First-principles data

AgPtO₃ (Fd3̄m) by r²SCAN → volume dependence of the magnetic moment, ∂ln m/∂ln V -0.01, bulk modulus of elasticity 147 GPa
Ti₃Cu₃O (Fd3̄m) by r²SCAN → volume dependence of the magnetic moment, ∂ln m/∂ln V 2.11, bulk modulus of elasticity 168 GPa